With r2SCAN+rVV10, we obtain for PtCoO$_2$(01$\bar{1}$2) covered by scandium monosilicide (111) a work of separation (WoS) of 2.96 J/m^2, a shortest film–substrate distance of 1.78 Å and a work function of ScSi minus that of PtCoO$_2$ of -0.922 eV.
With r2SCAN+rVV10, we obtain for I4/mmm In(101) on Fm-3m VN(100) a work of separation (WoS) of 0.904 J/m^2, a shortest film–substrate distance of 2.44 Å and a work function of In minus that of VN of 0.260 eV.